First-principles data

crystal, space group, case, functional, volume per atom [Å³/atom]
Ni2WCu, P4/mmm, -, rMS-RPBEl, 12
Pb3SeTe2, Immm, +2% biaxial strain in the (001) plane, PBEsol, 33
ordered Sn0.25Si0.75, P-4m2, -, GFN1-xTB (tight binding), 24
Cd2HgS2Te, P3m1, -, HSE06, 29